Simulation summary

1. PS$_{3}$F (Pc), +1.2% biaxial strain in the (100) plane: HSE06+D3 longest S–X distance (X = first-shell neighbor) 2.114 Å
2. CdHg$_{3}$Mg$_{4}$S$_{2}$Se$_{6}$ (Cm), -1% uniaxial strain along [010]: HSE06 hybrid DFT longest S–X distance (X = first-shell neighbor) 2.591 Å, mean strain normal to the load axis 0.345 %
3. C$_{22}$H$_{24}$S$_{2}$ (P$\bar{1}$), at 1 GPa: HSE06+D3 longest S–X distance (X = first-shell neighbor) 1.733 Å, volume strain ε$_{V}$ -7.176 %
4. Cu$_{2}$HgZrS$_{2}$Te$_{2}$ (C2), -0.75% uniaxial strain along [001]: HSE06 hybrid DFT longest S–X distance (X = first-shell neighbor) 2.645 Å, mean strain normal to the load axis 0.311 %
5. C3H3BrN2S3 (P21/m), -1% biaxial strain in the (001) plane: r2SCAN+D3(BJ) longest S–X distance (X = first-shell neighbor) 1.801 Å
6. Li2PbSnS2Se2 (P2), -0.75% biaxial strain in the (001) plane: HSE06 hybrid DFT longest S–X distance (X = first-shell neighbor) 2.454 Å, out-of-plane strain normal to (001) 0.775 %
7. S (C2/c), at 1.5 GPa: HSE06+D3 longest S–X distance (X = first-shell neighbor) 2.132 Å, volume strain ε$_{V}$ -13.70 %
8. SiSSe (P2$_{1}$/c), -1% uniaxial strain along [001]: HSE06+D3 longest S–X distance (X = first-shell neighbor) 2.134 Å, mean strain normal to the load axis 0.250 %
9. InGaSSe (Pmn2$_{1}$), +1% biaxial strain in the (001) plane: r2SCAN meta-GGA longest S–X distance (X = first-shell neighbor) 2.544 Å, out-of-plane strain normal to (001) -0.280 %
10. Cu$_{4}$Zn$_{2}$SiGeS$_{8}$ (C2), +2% uniaxial strain along [010]: HSE06 hybrid DFT longest S–X distance (X = first-shell neighbor) 2.366 Å
11. CdSnSTe (Cm), at 3 GPa: DFT (PBEsol) longest S–X distance (X = first-shell neighbor) 2.892 Å, volume strain ε$_{V}$ -4.628 %
12. RbCr$_{5}$S$_{8}$ (C2/m), +0.5% biaxial strain in the (001) plane: r2SCAN meta-GGA longest S–X distance (X = first-shell neighbor) 2.542 Å, out-of-plane strain normal to (001) -0.337 %